Computed values

Ir3SrB2 in No. 191 | MACE-MPA-0 (machine-learned potential) | formation energy per atom: -0.50 eV/atom
Zr3Ti3Te4 in Amm2, +2% uniaxial strain along [100] | r2SCAN+D3(BJ) (remark: without LO-TO splitting) | highest Γ-point phonon frequency: 250 cm-1
TaPt2 in Cmcm | RPA@r2SCAN | energy relative to the I4/mmm phase: 3.88 meV per atom
Cd5ZnS2Te4 in No. 156 | DFT-PBEsol | shear modulus (VRH average): 15.15 GPa | Hill-averaged Young's modulus: 41.04 GPa | elastic constant C11: 67.29 GPa | elastic constant C12: 36.99 GPa | elastic constant C13: 32.94 GPa
L12 PtAu3 in Pm-3m | HSE12 | atomic volume: 16.9 Å³/atom
CaSr2BaO4 in No. 123 | HLE17 (remark: doubtful) | reciprocal of the direction-averaged inverse hole effective mass: 1.028 m_e
Ag3HfS4 in No. 215 | HISS | incompressibility: 22 GPa
GaRbSbH in No. 156 | DFT-PBEsol | formation energy per atom: -0.33 eV/atom
KCsH2I4 in No. 97, at 2 GPa | HSE06+BSE | binding energy Eb of the lowest-energy direct exciton: 0.653 eV | lowest dipole-allowed exciton energy: 4.079 eV | refractive index at 589 nm including excitonic effects: 2.213
ZnAg2Ca2Sr in No. 12 | DFT-r2SCAN | calculated VBM–CBM gap: 0.00 eV
Cr2AlB in P63/mmc, +1.6% uniaxial strain along [11-20], other dimensions held | DFT-HSE06 (remark: without LO-TO splitting) | highest Γ-point phonon frequency: 743 cm-1
BaLiAs in No. 129 | DFT-PBEsol | incompressibility: 37 GPa